Calculated properties

Calculations on the coincidence interface of Al3Sc(111) with Ru(0001) (matched at 3:13 surface cells, rotated by 16.1°, Ru strained by 2.7% and 2.7%) with r2SCAN+rVV10 (remark: not checked against measurements; an idealized interface) yield a work of cleaving inside the Al3Sc, leaving its interfacial layer attached of 2.91 J/m2.